Simulation summary

* amorphous InGaZnO₄ (a-InGaZnO₄), O atom (bonded to 1 In and 2 Ga; 3.62 Å from the defect) at interstitial H (charge -1; as H on metal; nearest metals Ga at 1.6 Å, Zn at 2.9 Å, Ga at 3.2 Å, In at 3.2 Å and Ga at 3.3 Å): r2SCAN (remark: not checked against measurements; a learned potential made the glass; usually not the lowest form at this charge; without the cell's charged background, about 0.2 eV higher per unit of positive charge; with the core hole its sign may differ) initial-state O 1s binding-energy shift (relative to its element's mean in the defect-free film) 0.30 eV, initial-state O 1s binding-energy shift (relative to the same atom without the defect) 0.01 eV
* a-InGaZnO (In:Ga:Zn = 1:4:1), O atom (bonded to 1 In and 2 Ga; 3.35 Å from the defect) at interstitial H (charge -1; as a hydroxyl; nearest metals Ga at 2.6 Å, In at 2.7 Å, In at 2.8 Å, In at 2.9 Å and Zn at 2.9 Å): r2SCAN (remark: not checked against measurements; a learned potential made the glass; metals trap two of the electrons, and in HSE06 such forms are almost never as stable as charge +1; includes a lasting rearrangement of the glass; without the cell's charged background, about 0.2 eV higher per unit of positive charge; with the core hole its sign may differ) initial-state O 1s binding-energy shift (relative to its element's mean in the defect-free film) -0.11 eV, initial-state O 1s binding-energy shift (relative to the same atom without the defect) 0.01 eV
* amorphous Ga₂O₃ (a-Ga₂O₃), O atom (bonded to 3 Ga; 3.57 Å from the defect) at interstitial H (charge -1; as a hydroxyl; nearest metals Ga at 2.0 Å, Ga at 2.5 Å, Ga at 2.5 Å, Ga at 3.1 Å and Ga at 3.7 Å): r2SCAN (remark: not checked against measurements; a learned potential made the glass; metals trap two of the electrons, and in HSE06 such forms are almost never as stable as charge +1; without the cell's charged background, about 0.2 eV higher per unit of positive charge; with the core hole its sign may differ) initial-state O 1s binding-energy shift (relative to its element's mean in the defect-free film) -0.32 eV, initial-state O 1s binding-energy shift (relative to the same atom without the defect) -0.62 eV
* a-InGaZnO (In:Ga:Zn = 2:1:1), O atom (bonded to 4 In; to 3 In without the defect; 2.98 Å from the defect) at an O vacancy holding two H (charge +2; as one H on metal and a hydroxyl; the missing O was bonded to 3 In; nearest metals In at 1.9 Å, In at 2.1 Å, In at 2.3 Å, In at 3.1 Å and Ga at 3.3 Å): r2SCAN (remark: not checked against measurements; a learned potential made the glass; without the cell's charged background, about 0.2 eV higher per unit of positive charge; with the core hole its sign may differ) initial-state O 1s binding-energy shift (relative to its element's mean in the defect-free film) 0.51 eV, initial-state O 1s binding-energy shift (relative to the same atom without the defect) 0.43 eV
* a-InGaZnO (In:Ga:Zn = 4:1:1), O atom (bonded to 2 In, 1 Ga and 1 Zn; 3.25 Å from the defect) at interstitial H (charge +1; as a hydroxyl; nearest metals Ga at 2.4 Å, In at 2.6 Å, In at 2.6 Å, In at 2.9 Å and Ga at 3.2 Å): r2SCAN (remark: not checked against measurements; a learned potential made the glass; without the cell's charged background, about 0.2 eV higher per unit of positive charge; with the core hole its sign may differ) initial-state O 1s binding-energy shift (relative to its element's mean in the defect-free film) 0.43 eV, initial-state O 1s binding-energy shift (relative to the same atom without the defect) 0.08 eV
* a-InGaZnO (In:Ga:Zn = 3:1:1), O atom (bonded to 2 In, 1 Ga and 1 Zn; 3.16 Å from the defect) at interstitial H (charge +1; as a hydroxyl; nearest metals Zn at 2.4 Å, In at 2.6 Å, Ga at 2.7 Å, In at 3.1 Å and In at 3.1 Å): r2SCAN (remark: not checked against measurements; a learned potential made the glass; without the cell's charged background, about 0.2 eV higher per unit of positive charge; with the core hole its sign may differ) initial-state O 1s binding-energy shift (relative to its element's mean in the defect-free film) 0.01 eV, initial-state O 1s binding-energy shift (relative to the same atom without the defect) 0.10 eV
* amorphous In-Ga oxide (In:Ga = 3:1), O atom (bonded to 2 In and 1 Ga; 3.87 Å from the defect) at interstitial H (charge -1; as H on metal; nearest metals In at 1.9 Å, In at 2.0 Å, Ga at 2.8 Å, Ga at 3.2 Å and In at 3.4 Å): r2SCAN (remark: not checked against measurements; a learned potential made the glass; usually not the lowest form at this charge; without the cell's charged background, about 0.2 eV higher per unit of positive charge; with the core hole its sign may differ) initial-state O 1s binding-energy shift (relative to its element's mean in the defect-free film) -0.14 eV, initial-state O 1s binding-energy shift (relative to the same atom without the defect) -0.05 eV
* a-InGaZnO (In:Ga:Zn = 5:1:3), O atom (bonded to 3 In; 3.06 Å from the defect) at interstitial H (charge +1; as a hydroxyl; nearest metals In at 2.5 Å, In at 2.5 Å, In at 3.0 Å, In at 3.0 Å and In at 3.0 Å): r2SCAN (remark: not checked against measurements; a learned potential made the glass; without the cell's charged background, about 0.2 eV higher per unit of positive charge; with the core hole its sign may differ) initial-state O 1s binding-energy shift (relative to its element's mean in the defect-free film) -0.41 eV, initial-state O 1s binding-energy shift (relative to the same atom without the defect) -0.03 eV
* a-InGaZnO (In:Ga:Zn = 5:1:6), O atom (bonded to 2 In, 1 Ga and 1 Zn; 3.80 Å from the defect) at interstitial H (charge -1; as H on metal; nearest metals In at 2.1 Å, In at 2.2 Å, In at 2.2 Å, In at 2.9 Å and Zn at 2.9 Å): r2SCAN (remark: not checked against measurements; a learned potential made the glass; usually not the lowest form at this charge; without the cell's charged background, about 0.2 eV higher per unit of positive charge; with the core hole its sign may differ) initial-state O 1s binding-energy shift (relative to its element's mean in the defect-free film) 0.01 eV, initial-state O 1s binding-energy shift (relative to the same atom without the defect) -0.05 eV
* a-InGaZnO (In:Ga:Zn = 3:1:2), O atom (bonded to 2 In, 1 Ga and 1 Zn; 3.05 Å from the defect) at an O vacancy (charge 0; the missing O was bonded to 1 In, 1 Ga and 2 Zn; nearest metals Ga at 1.7 Å, Zn at 1.8 Å, Zn at 1.9 Å, In at 2.6 Å and Ga at 3.3 Å): r2SCAN (remark: not checked against measurements; a learned potential made the glass; with the core hole its sign may differ) initial-state O 1s binding-energy shift (relative to its element's mean in the defect-free film) 0.27 eV, initial-state O 1s binding-energy shift (relative to the same atom without the defect) 0.06 eV
* amorphous oxide of In and Ga in the atomic ratio 1:1, O atom (bonded to 1 In and 2 Ga; 3.60 Å from the defect) at an O vacancy (charge 0; the missing O was bonded to 2 In and 1 Ga; nearest metals Ga at 1.5 Å, In at 1.7 Å, In at 2.7 Å, Ga at 3.1 Å and Ga at 3.2 Å): r2SCAN (remark: not checked against measurements; a learned potential made the glass; with the core hole its sign may differ) initial-state O 1s binding-energy shift (relative to its element's mean in the defect-free film) 0.43 eV, initial-state O 1s binding-energy shift (relative to the same atom without the defect) -0.06 eV
* a-InGaZnO (In:Ga:Zn = 2:1:2), O atom (bonded to 2 In, 1 Ga and 1 Zn; 3.31 Å from the defect) at an O vacancy (charge 0; the missing O was bonded to 1 In and 2 Ga; nearest metals Ga at 1.6 Å, Ga at 1.6 Å, In at 2.7 Å, Ga at 3.2 Å and Zn at 3.3 Å): r2SCAN (remark: not checked against measurements; a learned potential made the glass; with the core hole its sign may differ) initial-state O 1s binding-energy shift (relative to its element's mean in the defect-free film) 0.23 eV, initial-state O 1s binding-energy shift (relative to the same atom without the defect) -0.17 eV
* a-InGaZnO (In:Ga:Zn = 4:2:3), O atom (bonded to 1 In and 3 Zn; 3.61 Å from the defect) at an O vacancy (charge 0; the missing O was bonded to 1 In, 1 Ga and 1 Zn; nearest metals Ga at 1.6 Å, Zn at 1.7 Å, In at 2.3 Å, In at 3.0 Å and Zn at 3.1 Å): r2SCAN (remark: not checked against measurements; a learned potential made the glass; with the core hole its sign may differ) initial-state O 1s binding-energy shift (relative to its element's mean in the defect-free film) -0.12 eV, initial-state O 1s binding-energy shift (relative to the same atom without the defect) -0.11 eV
* amorphous In₂O₃ (a-In₂O₃), O atom (bonded to 5 In; to 4 In without the defect; 3.41 Å from the defect) at interstitial H (charge +1; as a hydroxyl; nearest metals In at 2.5 Å, In at 2.6 Å, In at 2.7 Å, In at 2.7 Å and In at 2.7 Å): r2SCAN (remark: not checked against measurements; a learned potential made the glass; without the cell's charged background, about 0.2 eV higher per unit of positive charge; with the core hole its sign may differ) initial-state O 1s binding-energy shift (relative to its element's mean in the defect-free film) 0.28 eV, initial-state O 1s binding-energy shift (relative to the same atom without the defect) 0.13 eV
* amorphous oxide of In and Zn in the atomic ratio 5:1, O atom (bonded to 3 In; to 4 In without the defect; 2.77 Å from the defect) at interstitial H (charge -1; as a hydroxyl; nearest metals In at 2.4 Å, In at 2.6 Å, In at 2.6 Å, In at 2.9 Å and In at 3.0 Å): r2SCAN (remark: not checked against measurements; a learned potential made the glass; it may ionize in a larger cell; metals trap two of the electrons, and in HSE06 such forms are almost never as stable as charge +1; includes a lasting rearrangement of the glass; without the cell's charged background, about 0.2 eV higher per unit of positive charge; with the core hole its sign may differ) initial-state O 1s binding-energy shift (relative to its element's mean in the defect-free film) -0.58 eV, initial-state O 1s binding-energy shift (relative to the same atom without the defect) -0.66 eV
* amorphous In-Zn oxide (In:Zn = 1:1), O atom (bonded to 3 In and 1 Zn; 3.41 Å from the defect) at an O vacancy (charge +2; the missing O was bonded to 4 In; nearest metals In at 1.8 Å, In at 2.3 Å, In at 2.7 Å, In at 2.7 Å and In at 3.4 Å): r2SCAN (remark: not checked against measurements; a learned potential made the glass; the structure isn't a minimum in HSE06; includes a lasting rearrangement of the glass; without the cell's charged background, about 0.2 eV higher per unit of positive charge; with the core hole its sign may differ) initial-state O 1s binding-energy shift (relative to its element's mean in the defect-free film) -0.12 eV, initial-state O 1s binding-energy shift (relative to the same atom without the defect) -0.05 eV